Computed values

Hg3CdS4 (space group Amm2) by DFT-PBEsol → ρ 6.898 g/cm³, average nearest-neighbor distance 2.540 Å, unit-cell parameter a 4.158 Å, unit-cell edge length b 8.309 Å, c lattice constant 11.74 Å, mean Cd-site bond distance (CN = 4) 2.532 Å
Hf3Pd4Si4 (space group Immm) by DFT (r2SCAN) → ρ 10.22 g/cm³, average nearest-neighbor distance 2.516 Å, unit-cell parameter a 3.965 Å, unit-cell edge length b 6.755 Å, c lattice constant 13.03 Å, mean first-shell distance at the Hf site 2.907 Å
Ag1 Ba2 Co1 N2 (space group Pmmm) by DFT-PBEsol → ρ 6.626 g/cm³, average nearest-neighbor distance 2.188 Å, unit-cell parameter a 3.545 Å, unit-cell edge length b 4.165 Å, c lattice constant 7.969 Å, mean Ag-site bond distance (CN = 2) 2.082 Å
Ni1 Pd4 Pt5 (space group P4/mmm) by DFT-PBEsol → ρ 16.91 g/cm³, average nearest-neighbor distance 2.693 Å, unit-cell parameter a 2.741 Å, c lattice constant 19.08 Å, mean Pd-site bond distance (CN = 12) 2.751 Å
Al5 Co4 W1 (space group P4/mmm) by DFT (r2SCAN) → ρ 7.650 g/cm³, average nearest-neighbor distance 2.470 Å, unit-cell parameter a 2.804 Å, c lattice constant 15.30 Å, mean first-shell distance at the Al site 2.664 Å
Ca1 Ir1 P1 (space group Pmc2_1) by DFT (r2SCAN) → ρ 7.518 g/cm³, average nearest-neighbor distance 2.511 Å, unit-cell parameter a 4.406 Å, unit-cell edge length b 8.087 Å, c lattice constant 6.528 Å, mean Ir-site bond distance (CN = 3) 2.304 Å
In2 Mg2 Ni1 Pd1 Zr2 (space group P-4m2) by DFT (r2SCAN) → ρ 6.917 g/cm³, average nearest-neighbor distance 2.884 Å, unit-cell parameter a 4.737 Å, c lattice constant 6.696 Å, mean Ni-site bond distance (CN = 8) 2.882 Å
Cs1 Nd1 O2 (space group R-3m) by DFT-PBEsol → ρ 6.683 g/cm³, average nearest-neighbor distance 2.551 Å, unit-cell parameter a 3.615 Å, c lattice constant 20.36 Å, mean Cs-site bond distance (CN = 6) 3.073 Å [measured: Cs1 Nd1 O2 (β-RbScO2 type, P-6m2): density 6.28 g/cm³ (powder)]
As3 Ga1 In7 N5 (space group P3m1) by DFT (r2SCAN) → ρ 6.307 g/cm³, average nearest-neighbor distance 2.217 Å, unit-cell parameter a 3.763 Å, c lattice constant 25.09 Å, mean N-site bond distance (CN = 4) 2.220 Å
Al1 As1 In2 Sb2 (space group F222) by DFT-PBEsol → ρ 6.637 g/cm³, average nearest-neighbor distance 2.806 Å, unit-cell parameter a 3.082 Å, unit-cell edge length b 7.838 Å, c lattice constant 23.82 Å, mean As-site bond distance (CN = 4) 2.820 Å
Al4 B1 Ga1 Sb6 (space group P3m1) by DFT (r2SCAN) → ρ 4.605 g/cm³, average nearest-neighbor distance 2.573 Å, unit-cell parameter a 4.270 Å, c lattice constant 20.98 Å, mean first-shell distance at the Sb site 2.617 Å
Au1 Pt2 (space group Fd-3m) by DFT (r2SCAN) → ρ 19.07 g/cm³, average nearest-neighbor distance 2.776 Å, unit-cell parameter a 7.424 Å, mean Au-site bond distance (CN = 16) 3.112 Å